Simulation summary

Compound	Space group	Theory	Remark	Energy of formation [eV per atom]	observed
As1 B2 Ga2 N3	Pmm2	optB88-vdW	doubtful: it includes the strain energy of another functional's geometry	-0.14	-
Al4 Ir1 Pt3	R3	PET-OMat-S (machine-learned potential)	-	-0.99	-
SbNbS4	Cmmm	r2SCAN	doubtful: it includes the strain energy of another functional's geometry	-0.56	-
Ag1 Pb1 Si1	P6_3/mmc	PET-MAD-S 1.6 (machine-learned potential)	-	0.54	-
K2 Nb1 O6 Sb1	Pmm2	PBEsol	-	-2.09	-
Be2 Ge1 Li1 Si1	P4/nmm	PBE	-	0.03	-
Au1 Ge8 Hg1	C222	PBEsol	doubtful: it includes the strain energy of another functional's geometry	0.19	-
Al1 Co1 F6 Rb1	Imma	PBE+U	-	-3.25	-
Ge2 Ni1 Pt3 Si2	Pm	SevenNet-l3i5 (machine-learned potential)	-	-0.53	-
Co6 Mo1 Ta1	P-6m2	LDA	-	-0.27	-
Br1 Cu2 N2 Ta1	P-6m2	SevenNet-l3i5 (machine-learned potential)	-	-0.07	-
Fe3Co2Ni7	Amm2	MACE-MPA-0 (machine-learned potential)	-	-0.07	-
Mo2 Nb1 S8 Ti1	P3m1	PBEsol	doubtful: it includes the strain energy of another functional's geometry	-1.09	-
Ti4MoN5	R-3m	PBEsol	-	-1.64	-
Mg2 O6 Ti1 Zr1	P4mm	SCAN	doubtful: it includes the strain energy of another functional's geometry	-3.09	-
CuZnS2	P-6m2	SevenNet-0 (machine-learned potential)	doubtful: it includes the strain energy of another functional's geometry	-0.28	-
C1 N1 V1 W1	Pmm2	PET-MAD-S 1.6 (machine-learned potential)	-	-0.60	-
VCrRu2N4	P3m1	SevenNet-l3i5 (machine-learned potential)	doubtful: it relaxed to a cell whose proportions differ from the given one's by over 8%	-0.09	-
MgCdZnS3	P3m1	PBEsol	-	-0.84	-
Lu1 O4 Ta1	I-4m2	LDA	-	-3.64	-
Hf2 Mo1 O8 Ti1	Cm	r2SCAN+rVV10	doubtful: it includes the strain energy of another functional's geometry	-3.20	-
Ta3WMo3	R3m	PBE	doubtful: it includes the strain energy of another functional's geometry	-0.13	-
Hf3GeO8	P2/m	rev-vdW-DF2	doubtful: it includes the strain energy of another functional's geometry	-3.23	-
cubic SrSnO3	-	PBEsol	-	-2.29	-
Al2 In1 N3	Cm	PET-OMat-S (machine-learned potential)	-	-0.89	-
Mn5 Se8	C2/m	TPSS	doubtful: it includes the strain energy of another functional's geometry	-0.41	-
BaSrSnTiO6	Pmm2	SevenNet-l3i5 (machine-learned potential)	-	-2.65	-
Nb1 O6 Pb2 Zr1	R3m	AM05	doubtful: it includes the strain energy of another functional's geometry	-2.18	-
O4 Si1 Zr1	Pmc2_1	PBE	-	-3.01	O4 Si1 Zr1 (zircon, I41/amd): formation enthalpy -2033.4 kJ/mol
Al1 Hf1 La1 O6 Pb1	F-43m	LDA	-	-3.19	-
C1 Si3	R3m	PBE	-	0.29	-
La1 O2 Se1 Ti1	P4/mmm	MACE-MPA-0 (machine-learned potential)	-	-2.41	-